Simulation summary

Task: estimate the transition-state theory on HSE06-D3(BJ)//r²SCAN+rVV10 result for the reaction [C2H3O2]* + Hf(NO3)4 → NO3* + [C2H3O2]Hf(NO3)3 at a full inhibitor layer of acetic acid (bound by AcOH + OH* → C2H3O2* + H2O; 3.4 per nm²), less one molecule per cell, on amorphous SiO2 with 4.1 OH per nm² (1.45 nm² cell, gas at 10 Pa) (remark: not checked against measurements; one patch of a glass that a learned potential made; the slab has a lower form; with estimated vibrations).
Answer: log10 of the rate constant from the adsorbed state in s⁻¹ at 250 °C -8.7

Q: What does transition-state theory on HSE06-D3(BJ)//r²SCAN+rVV10 give for the reaction O-H* + MoCl5 → O-MoCl4* + HCl at a full inhibitor layer of dichlorodimethylsilane (bound by SiMe2Cl2 + H* → SiC2H6Cl* + HCl; 3.6 per nm²) on amorphous Al2O3 with 7.2 OH per nm² (1.11 nm² cell, gas at 10 Pa) (remark: not checked against measurements; from a constrained structure, not a true saddle; one patch of a glass that a learned potential made; the slab has a lower form; with estimated vibrations)?
A: The log10 of the rate constant from the adsorbed state in s⁻¹ at 400 °C is -24.9.